Calculated properties

fergusonite LaNbO4, Sb on the Nb site, substitution level 1/4; vdW-DF2 (remark: doubtful: it includes the strain energy of another functional's geometry); substitution energy: 6.8 eV
tantalum niobium molybdenum selenide Ta2NbMoSe8 [P-6m2], Sb on the Nb site, substitution level 1/4; optB86b-vdW (remark: doubtful: it includes the strain energy of another functional's geometry); substitution energy: 3.7 eV
La7RuPt4 intermetallic [Cm], Co on the Pt site (site 4 of 4), substitution level 1/12; HSE06 (remark: doubtful: it includes the strain energy of another functional's geometry); substitution energy: 3.2 eV
kesterite Cu2ZnSnS4, Na on the Cu site (site 2 of 2), substitution level 1/8; PBEsol; substitution energy: -0.8 eV
MgZr4Cu intermetallic [P4/mmm], Al on the Mg site, substitution level 1/4; HSE06; substitution energy: -0.7 eV
Ca2Ru3CoGe4 [P-4m2], Fe substituting for Ru (site 1 of 3), 1 in 9; PBEsol (remark: doubtful: it relaxed to a cell whose proportions differ from the given one's by over 8%); substitution energy: 0.4 eV
Ti5Rh intermetallic [P4/mmm], Mn on the Ti site (next to 1 Rh and 12 Ti), substitution level 1/20; HSE06; substitution energy: 1.4 eV
HgCdSTe [R3m], As on the S site, substitution level 1/7; PBEsol; substitution energy: 1.0 eV
yttrium oxide Y4O [Pm-3m], N on the O site, substitution level 1/8; SevenNet-0 (machine-learned potential); substitution energy: 2.6 eV
uranium iridium silicide UIrSi3 [I4mm], Pt on the Ir site, substitution level 1/5; PBEsol; substitution energy: 0.3 eV
V2CS [P6_3/mmc], Cr on the vanadium site, substitution level 1/16; r2SCAN (remark: doubtful: it includes the strain energy of another functional's geometry); substitution energy: 1.2 eV
TiAg2Al9 [P4/mmm], Mg substituting for Ag, 1 in 8; SOGGA11; substitution energy: -0.4 eV